Simulation summary

Within r²SCAN, CdRbScTe3 (space group R3m) is found to have a mass per unit volume of 4.97 g/cm^3, a decomposition energy ΔE_d (compound minus competing phases) of 24 meV atom⁻¹ and a cohesive energy per atom of 3.26 eV atom⁻¹.
In the lab, K2Cr2O7 (P-1) shows a density of 2.7 g/cm³ (293 to 298 K) and a cohesive energy of 4.5013 eV per atom (298 K). Within r²SCAN, K2Cr2O7 (potassium dichromate(VI)) (space group Cm) is found to have a mass per unit volume of 2.55 g/cm^3, a decomposition energy ΔE_d (compound minus competing phases) of 37 meV atom⁻¹ and a cohesive energy per atom of 4.59 eV atom⁻¹.
As measured, Cu2SO4 (Fddd) has a density of 3.605 g/cm³. Within r2SCAN+D4, Cu2SO4 (cuprous sulfate) (space group P-421c) is found to have a mass per unit volume of 4.25 g/cm^3 and a decomposition energy ΔE_d (compound minus competing phases) of 108 meV atom⁻¹.
Measurements on ZnTe (F-43m) find a cohesive energy of 109 kcal/mol. Measurements on ZnTe (zincblende, F-43m) find a density of 5.7 g/cm³. Within r2SCAN+rVV10, rock-salt zinc telluride is found to have a mass per unit volume of 6.93 g/cm^3, a decomposition energy ΔE_d (compound minus competing phases) of 300 meV atom⁻¹, a cohesive energy per atom of 2.33 eV atom⁻¹ and a total density of states (TDOS) at E_F of 0.50 per eV per atom.
Within r²SCAN, AlInO4Zn (space group R3m) is found to have a mass per unit volume of 5.76 g/cm^3, a decomposition energy ΔE_d (compound minus competing phases) of 53 meV atom⁻¹ and a cohesive energy per atom of 4.98 eV atom⁻¹.
Within r2SCAN+rVV10, K2MgP2Rb2 (space group R-3m) is found to have a mass per unit volume of 2.08 g/cm^3, a decomposition energy ΔE_d (compound minus competing phases) of 92 meV atom⁻¹ and a cohesive energy per atom of 2.22 eV atom⁻¹.
Within r²SCAN, CF4MgN2NaSc (space group Pnma) is found to have a mass per unit volume of 2.63 g/cm^3, a decomposition energy ΔE_d (compound minus competing phases) of 58 meV atom⁻¹ and a cohesive energy per atom of 5.34 eV atom⁻¹.
Within r²SCAN, CuZn5 (space group Cmmm) is found to have a mass per unit volume of 8.00 g/cm^3, a decomposition energy ΔE_d (compound minus competing phases) of 51 meV atom⁻¹, a cohesive energy per atom of 1.88 eV atom⁻¹ and a total density of states (TDOS) at E_F of 0.29 per eV per atom.